Computed values

At the r2SCAN level, monoclinic NiInNbSe3 (P21/m) shows a R(450 nm) of 42 %, a R(550 nm) of 44 %, a R(633 nm) of 41 % and a R(650 nm) of 40 %.
At the r2SCAN level, CaYAu2 (Amm2) shows a R(450 nm) of 47 %, a R(550 nm) of 57 %, a R(633 nm) of 60 % and a R(650 nm) of 62 %.
According to r2SCAN, orthorhombic ZrTaB3 (Cmcm) has a R(450 nm) of 49 %, a R(550 nm) of 51 %, a R(633 nm) of 53 % and a R(650 nm) of 53 %.
According to r2SCAN, tetragonal Sr2AgGa7 (P-4m2) has a R(450 nm) of 57 %, a R(550 nm) of 60 %, a R(633 nm) of 57 % and a R(650 nm) of 57 %.
According to r2SCAN, monoclinic YbAu2In4 (P21/m) has a R(450 nm) of 64 %, a R(550 nm) of 65 %, a R(633 nm) of 65 % and a R(650 nm) of 64 %.
According to r2SCAN, tetragonal LaPdSiN (P4/nmm) has a R(450 nm) of 25 %, a R(550 nm) of 29 %, a R(633 nm) of 28 % and a R(650 nm) of 28 %.
At the r2SCAN level, tetragonal Zr4TiCo (P4/mcc) shows a R(450 nm) of 57 %, a R(550 nm) of 57 %, a R(633 nm) of 59 % and a R(650 nm) of 59 %.
At the r2SCAN level, tetragonal BaPt2P2 (I4/mmm) shows a R(450 nm) of 42 %, a R(550 nm) of 50 %, a R(633 nm) of 52 % and a R(650 nm) of 51 %.